Computed values

r²SCAN run on Sr2Zn3Al intermetallic (P-6m2, no. 187) finished: electronic DOS in a window of about ±0.2 eV centered on the Fermi energy = 0.605 states/eV per atom
SCAN+rVV10 run on alpha-plumbic oxide finished: enthalpy of formation = -0.97 eV atom⁻¹ [experiment: formation enthalpy = -63.2 kcal/mol (α, 298 K)]